tetragonal YRu4Sn6 (space group No. 121)
functional: BEEF-vdW
density of states within about 0.4 eV of the Fermi level: 0.576 states/eV per atom

rhombohedral Si7C4Ge3 (space group No. 146), V_C^× (site 2 of 2), cell size N_atoms = 42
functional: r2SCAN
calculated widest gap near the Fermi level: 0.546 eV
calculated gap between filled and empty levels: 0.000 eV

rhombohedral KCrTe2 (space group No. 166)
functional: HSE06
magnetic moment: 0.75 μB per atom

tetragonal Sc3PdO (space group No. 140), (100) facet, 12.1 Å thick film
functional: r2SCAN
calculated band gap: 0.00 eV

α-FeMoO4, Al_Fe (site 1 of 2), 1/4 substitution
functional: r2SCAN
substitution energy: -3.46 eV

monoclinic Au6Ag2Zn3 (space group No. 12), (100) facet, 9.2 Å thick film
functional: HSE06
calculated band gap: 0.00 eV

monoclinic AlB3PAs3 (space group No. 6)
functional: PBEsol
density of states within about 0.4 eV of the Fermi level: 0.067 states/eV per atom

Au4Si (space group C2221), (001) surface, 11.7 Å film
functional: HSE06
work function: 4.91 eV

rhombohedral SrCaNiZn (space group No. 160), (11-20) facet, 8.3 Å thick film
functional: r2SCAN+rVV10
remark: doubtful
density of states within about 0.2 eV of the Fermi level: 0.534 states/eV per atom

rhombohedral LaCuO3, Ra_La, doped with 25% radium
functional: BEEF-vdW
density of states within about 0.4 eV of the Fermi level: 0.391 states/eV per atom

MgGdIn (space group P-62m), neutral Ar interstitial, 27-atom cell, from the pure elements
functional: MACE-MPA-0 (machine-learned potential)
formation energy: 0.25 eV

monoclinic MgCd2Zn4O7 (space group No. 8), Zn_Cd^× (site 1 of 2), cell size N_atoms = 42
functional: r2SCAN
calculated widest gap near the Fermi level: 1.270 eV
calculated gap between filled and empty levels: 1.270 eV